[PBEsol ΔSCF on r²SCAN+rVV10 geometries] bare RuAl(110), Al atom (bonded to C and 2 Cl, and to 2 Ru and Al of the surface) of intact adsorbed AlMeCl2, coverage 1.00 per nm² (remark: its lab check passed, but had no case like this; its calibration, in a metal, may not carry over; at best metastable, as a reacted form is lower): Al 2p3/2 core-electron binding energy (CEBE) from EF on a scale anchored to one measured line = 73.15 eV
[r²SCAN ΔSCF on r²SCAN+rVV10 geometries] amorphous Al₂O₃ surface with OH at an areal density of 7.2 nm⁻², Al atom (bonded to 3 C, and to O of the surface) of intact adsorbed AlEt3, coverage 0.90 per nm² (remark: its lab check passed, but had no case like this; one small patch, and a learned potential made the glass; the surface is metastable, as it has a lower form; its calibration, in a metal, may not carry over): Al 2p3/2 XPS peak position on a binding-energy scale zeroed at the adsorbate-free surface's vacuum level and calibrated with one measured line = 76.87 eV
[RPBE ΔSCF on r²SCAN+rVV10 geometries] pristine Al(111), surface Al atom (bonded to 9 Al, and to O of the adsorbate; level with the adsorbate-free surface's top heavy atom; one of 4 alike) beside reacted O2 (split into 2 × O (on Al)), coverage 0.91 per nm² (remark: its lab check passed, but had no case like this; other products may be lower): Al 2p3/2 core-electron binding energy (CEBE) from EF on a scale anchored to one measured line = 73.07 eV, Al 2p3/2 BE shift from the substrate signal = 0.42 eV
[r²SCAN ΔSCF on r²SCAN+rVV10 geometries] bare NiAl (110) substrate, Al atom (bonded to 2 C and Cl, and to Ni of the surface) of intact adsorbed AlMe2Cl, coverage 1.08 per nm² (remark: its lab check passed, but had no case like this; its calibration, in a metal, may not carry over): Al 2p3/2 core-electron binding energy (CEBE) from EF on a scale anchored to one measured line = 72.49 eV
[PBEsol ΔSCF on r²SCAN+rVV10 geometries] α-quartz SiO₂(0001) with a geminal silanol surface concentration of 9.7 × 10¹⁴ cm⁻², Al atom (bonded to 3 Cl, and to O of the surface) of intact adsorbed AlCl3, coverage 0.70 per nm² (remark: its lab check passed, but had no case like this; its calibration, in a metal, may not carry over): Al 2p3/2 XPS peak position on a binding-energy scale zeroed at the adsorbate-free surface's vacuum level and calibrated with one measured line = 80.57 eV
[PBEsol ΔSCF on r²SCAN+rVV10 geometries] AlN(0001) with 3/4 ML of F (1 ML = one per top-layer Al atom), surface Al atom (bonded to 3 N, and to Cl of the adsorbate; 1.7 Å below the adsorbate-free surface's top heavy atom; one of 2 alike) beside intact adsorbed HfCl4, coverage 1.00 per nm² (remark: its lab check passed, but had no case like this; the slab has an unscreened polarization field; the slab's own field lowers the top's lines by roughly 0.55 eV against the substrate's; its calibration, in a metal, may not carry over; a bond of the surface opens): Al 2p3/2 XPS peak position on a binding-energy scale zeroed at the adsorbate-free surface's vacuum level and calibrated with one measured line = 80.16 eV